DFT results

[r²SCAN] ScGdCl6 in No. 148: mass per unit volume = 3.21 g/cm³, formation energy with respect to competing phases = 42 meV atom⁻¹, cohesive energy (E_coh) = 4.46 eV/atom
[r²SCAN] Al2Ru2LaB in No. 123: total magnetic moment per atom = 0.00 μB per atom
[PBE] HfBe in Cmcm: formation energy per atom = -0.08 eV/atom
[r2SCAN+rVV10] Te3Cl2 in No. 14: mass per unit volume = 4.60 g/cm³, formation energy with respect to competing phases = 58 meV atom⁻¹, cohesive energy (E_coh) = 2.39 eV/atom [experiment: density 4.98 g/cm³ (single crystal, X-ray)]
[r2SCAN+U] WAl3YGd2O12 in No. 1: cell volume per atom = 11.0 A^3/atom
[PBEsol] CrMo2B2 in No. 127: mass per unit volume = 8.52 g/cm³, DOS at the Fermi level = 0.62 per eV per atom
[r²SCAN] MgClO6 in No. 22 (remark: the magnetic order is undecided): total magnetic moment per atom = 0.12 μB per atom
[r2SCAN+rVV10] CsAs4O6Cl in No. 191: cell volume per atom = 18.8 A^3/atom
[r2SCAN+U] Ni7O8 in No. 12: mass per unit volume = 6.29 g/cm³, formation energy with respect to competing phases = 46 meV atom⁻¹
[r²SCAN] TcReSr2O6 in No. 87: formation energy per atom = -2.38 eV/atom
[PBE] Ni2Mg3Tb2 in No. 65: mass per unit volume = 5.52 g/cm³, formation energy with respect to competing phases = 0 meV atom⁻¹, DOS at the Fermi level = 0.69 per eV per atom
[r²SCAN] Ir4Mg4BP in No. 5, non-spin-polarized: cell volume per atom = 16.0 A^3/atom
[r²SCAN] Th3YAs4 in No. 221: mass per unit volume = 8.45 g/cm³, formation energy with respect to competing phases = 8 meV atom⁻¹, cohesive energy (E_coh) = 5.82 eV/atom, DOS at the Fermi level = 0.46 per eV per atom
[r²SCAN] KBF4 in No. 160: mass per unit volume = 2.49 g/cm³, formation energy with respect to competing phases = 31 meV atom⁻¹, cohesive energy (E_coh) = 4.98 eV/atom [experiment: KBF4 (Pnma): density 2.56 g/cm³]
[HSE06] CdGeO3 in C2/c: calculated minimum direct energy gap = 3.48 eV, mass per unit volume = 5.87 g/cm³, formation energy with respect to competing phases = 1 meV atom⁻¹ [experiment: density 5.7 g/cm³ (diopside type, direct density measurement)]
[HSEsol] Cs2PtSb2 in Cmcm: calculated bandgap = 1.35 eV
[r²SCAN] AsSeS in No. 152: cell volume per atom = 30.1 A^3/atom
[r2SCANh] Mg4K3Se4Br3 in No. 26: cell volume per atom = 30.0 A^3/atom
[r2SCAN+rVV10] BiAsO4 in No. 141: formation energy per atom = -1.47 eV/atom [experiment: BiAsO4 (phase not stated): formation enthalpy -795.21 kJ/mol (298.15 K)]
[LAK] ordered Sr0.5Ca2.5P2 in No. 164: formation energy per atom = -1.30 eV/atom
[PBE] Y2Te3 in No. 164: total magnetic moment per atom = 0.00 μB per atom
[r²SCAN] RhNa3H6 in No. 14 (remark: the crystal is unstable): energy required to liberate one H2 molecule = 1.31 eV per molecule
[r²SCAN] CuLi4NBr2 in No. 71: calculated bandgap = 1.45 eV
[r²SCAN] Au5MgGd in No. 119: cell volume per atom = 19.3 A^3/atom